Sr$_{4}$AlTaO$_{8}$ (space group Cmmm), evaluated at temperature T = 600 K by r²SCAN -> frequency below which phonons contribute 50% of κ$_{L}$ in 100 nm grains 81 cm^-1, frequency below which phonons contribute 90% of κ$_{L}$ in 100 nm grains 419 cm^-1
scheelite-type barium molybdate(VI) (space group I4$_{1}$/a) by r²SCAN -> electron-phonon contribution to the band gap temperature coefficient at 300 K (fixed lattice) -1.51 meV/K, explicit (electron-phonon) part of the zero-point shift of E$_{g}$ -682 meV, fixed-lattice el-ph ΔE$_{g}$(300 K) including ZPR -973 meV
La$_{2}$NiGaO$_{6}$ (space group C2/m) by r2SCAN+U (remark: has imaginary modes) -> most negative vibrational frequency of the lattice -34 cm^-1, phonon cut-off frequency ν$_{max}$ 702 cm^-1
Ca2Bi2O5 (space group P21/c), electrons by r2SCAN + spin-orbit coupling -> thermopower S with 1e+18 carriers/cm³ at 600 K -653 uV/K, thermopower S with 1e+19 carriers/cm³ at 600 K -455 uV/K, thermopower S with 1e+20 carriers/cm³ at 600 K -258 uV/K, thermopower S with 1e+21 carriers/cm³ at 600 K -70 uV/K
half-Heusler YPdSb by r²SCAN -> yttrium phonon band centre 152 cm^-1, palladium phonon band centre 116 cm^-1, antimony phonon band centre 127 cm^-1
orthorhombic Ag$_{3}$Sn by r²SCAN -> resistivity at 300 K with current parallel to a 8.1 μΩ cm, 300 K resistivity in the b direction 10 μΩ cm, ρ$_{c}$(300 K) 11 μΩ cm [experimental value: resistivity 12.5 μΩ cm (Cu3Ti type (oP8))]
Cs$_{3}$Nb$_{2}$Cl$_{9}$ (space group P6$_{3}$/mmc) by r2SCAN+rVV10 -> √⟨u²⟩ per Cartesian component for Cs at 298 K 0.154 angstrom, √⟨u²⟩ per Cartesian component for Nb at 298 K 0.115 angstrom, √⟨u²⟩ per Cartesian component for Cl at 298 K 0.146 angstrom
cinnabar-type mercury(II) telluride, p-type transport by HSE06 + spin-orbit coupling -> thermopower S with 1e+18 carriers/cm³ at 900 K 336 uV/K, thermopower S with 1e+19 carriers/cm³ at 900 K 465 uV/K, thermopower S with 1e+20 carriers/cm³ at 900 K 274 uV/K, thermopower S with 1e+21 carriers/cm³ at 900 K 109 uV/K
YAgBi$_{2}$S$_{5}$ (space group Cmc2$_{1}$) by r2SCAN+rVV10 (remark: without LO-TO splitting) -> top zone-centre optical mode 330 cm^-1
Ba$_{3}$Ta$_{6}$Si$_{4}$O$_{26}$ (space group P$\bar{6}$2m) by r²SCAN -> longitudinal e$_{max}$ 0.56 C/m², largest longitudinal piezoelectric charge coefficient 3.3 pC/N, max. piezo charge constant d (shear mode) 6.6 pC/N, unsigned hydrostatic piezo coefficient d$_{h}$ 0.0 pC/N, maximum longitudinal piezoelectric voltage coefficient g$_{33}$* 17.8 mV m/N, maximum k_t² 0.7 %
Ge(SO3)2 (space group P21/c), holes by HSE06 + spin-orbit coupling (remark: The holes are so heavy that they may hop rather than move in bands, which the calculation assumes) -> thermopower S with 1e+18 carriers/cm³ at 900 K 892 uV/K, thermopower S with 1e+19 carriers/cm³ at 900 K 694 uV/K, thermopower S with 1e+20 carriers/cm³ at 900 K 495 uV/K, thermopower S with 1e+21 carriers/cm³ at 900 K 296 uV/K
SrHfN2 (space group P4/nmm) by r²SCAN -> computed smallest direct gap including spin–orbit coupling (SOC) 1.90 eV
thorium(IV) selenide (space group Pnma), evaluated at temperature T = 600 K by r2SCAN+rVV10 -> lattice contribution to the thermal conductivity 0.87 W/m-K, isotopically pure κ$_{ph}$ 0.88 W/m-K, lattice thermal conductivity at a grain size of 100 nm 0.77 W/m-K, phonon thermal diffusivity D$_{ph}$ 0.54 mm²/s, C$_{V}$ 1.61 MJ/(m³ K), heat-capacity-weighted anharmonic phonon linewidth as a percentage of frequency 4.5
Sr$_{3}$As$_{4}$ (space group Fdd2) by r2SCAN+rVV10 and r2SCAN -> C$_{44}$ 26.4 GPa, C$_{55}$ 21.9 GPa, C$_{66}$ 29.7 GPa
dinickel orthosilicate spinel by r2SCAN+U -> heat capacity per unit mass at 300 K 0.584 J g⁻¹ K⁻¹
Na$_{2}$RuO$_{3}$ (space group C2/c) by r2SCAN and HSE06 -> electronic dielectric constant 4.74, ε$_{ion}$ 6.02, RI 2.18, linear birefringence 0.581, below-bandgap Fresnel reflectance 0.137, electronic polarizability α$_{e}$ 8.83 Å³ per formula unit
K2FeF4 (space group I4/mmm) by r2SCAN+U -> √⟨u²⟩ per Cartesian component for K at 298 K 0.139 angstrom, √⟨u²⟩ per Cartesian component for Fe at 298 K 0.091 angstrom, √⟨u²⟩ per Cartesian component for F at 298 K 0.156 angstrom
ordered PbZr$_{0.4}$Ti$_{0.6}$O$_{3}$ (space group Pmm2) by r²SCAN -> Raman shift Δν̃ of the most intense peak 160 cm^-1, integrated intensity of the strongest Raman line as a percentage of the total 15, Raman scattering efficiency of the most intense mode 630 ×10⁻⁹ per cm per sr, total Raman scattering efficiency 4200 ×10⁻⁹ per cm per sr, mean optical dielectric constant 5.81
In2Se3 (space group P-3m1), holes by HSE06 + spin-orbit coupling -> maximum PF/τ at 300 K 43 ×10¹⁰ W/(m K² s), maximum PF/τ at 600 K 84 ×10¹⁰ W/(m K² s), maximum PF/τ at 900 K 120 ×10¹⁰ W/(m K² s)
silicon(IV) sulfide (space group P2$_{1}$/c) by r2SCAN+rVV10 -> √⟨u²⟩ per Cartesian component for Si at 0 K 0.052 angstrom, √⟨u²⟩ per Cartesian component for S at 0 K 0.058 angstrom
YbCd2 (space group P63/mmc) by r²SCAN -> √⟨u²⟩ per Cartesian component for Yb at 298 K 0.109 angstrom, √⟨u²⟩ per Cartesian component for Cd at 298 K 0.111 angstrom
A-type neodymium sesquioxide by r²SCAN -> mean longitudinal optical phonon energy 63 meV
ruthenium tetraoxide (space group C2/c) by r2SCAN+rVV10 -> shortest Ru–O bond length 1.68 angstrom
Cs2KRh(CN)6 (space group P21/c), holes by HSE06 + spin-orbit coupling (remark: The holes are so heavy that they may hop rather than move in bands, which the calculation assumes) -> thermopower S with 1e+18 carriers/cm³ at 300 K 757 uV/K, thermopower S with 1e+19 carriers/cm³ at 300 K 558 uV/K, thermopower S with 1e+20 carriers/cm³ at 300 K 359 uV/K, thermopower S with 1e+21 carriers/cm³ at 300 K 150 uV/K
Ba$_{11}$In$_{6}$O$_{3}$ (space group I4/mcm), evaluated at temperature T = 300 K by r²SCAN -> median mean free path of heat carriers 17 nm, median speed of heat-carrying phonons 1.7 km/s, thermal-conductivity-weighted median phonon lifetime 10 ps
ScAlCO (space group P63mc), electrons by HSE06 + spin-orbit coupling -> thermopower S with 1e+18 carriers/cm³ at 600 K -679 uV/K, thermopower S with 1e+19 carriers/cm³ at 600 K -481 uV/K, thermopower S with 1e+20 carriers/cm³ at 600 K -288 uV/K, thermopower S with 1e+21 carriers/cm³ at 600 K -124 uV/K
Mg$_{2}$NbVO$_{6}$ (space group R3) by r2SCAN+U and HSE06 -> band center of the strongest IR absorption 205 cm^-1, integrated intensity of the strongest infrared absorption band 2474 km/mol, sum of infrared (IR) band intensities 12282 km/mol, highest LO frequency of the IR-active modes 808 cm^-1
RuSn$_{2}$ (space group I4/mcm), evaluated at temperature T = 300 K by r²SCAN -> cubic anharmonic force as a percentage of the harmonic force at classical thermal displacements 20, four-phonon share of heat-carrying phonon scattering in per cent 11, percentage contribution of tunneling to thermal conductivity 7
bismuth disulfide (space group P2$_{1}$) by r2SCAN+rVV10 and r2SCAN (remark: signs depend on the cell's orientation) -> piezoelectric coefficient d$_{34}$ 1.0 pC/N, piezoelectric coefficient d$_{36}$ -0.1 pC/N
MgMnTeO$_{6}$ (space group P312) by r2SCAN+U and HSE06 -> band center of the strongest IR absorption 499 cm^-1, integrated intensity of the strongest infrared absorption band 3253 km/mol, sum of infrared (IR) band intensities 6812 km/mol, highest LO frequency of the IR-active modes 757 cm^-1
3R-NbS2 (space group R3m) by r2SCAN+rVV10 -> average linear thermal expansion coefficient at 1000 K 8.6 ppm/°C, average linear thermal expansion coefficient at 1300 K 8.4 ppm/°C
CuNbO$_{3}$F (space group P$\bar{1}$) by r2SCAN and HSE06 -> ε$_{s}$ 12